First-principles data

r²SCAN gives Sn-119 Mossbauer data on Sc₆Ga₂Sn in Immm, no. 71 a mean isomer shift against CaSnO3 or SnO2 of 1.71 mm/s.

r²SCAN gives NaSrLaH₆ in P3, no. 143 an electron density of states mass of 1.8 m_e, an effective density of conduction states at 300 K of 6.1e+19 per cm³, a distance to the next conduction band of 0.52 eV, a hole mass of 2.5 m_e, a hole density of states mass of 6.1 m_e and an effective density of valence states at 300 K of 3.8e+20 per cm³.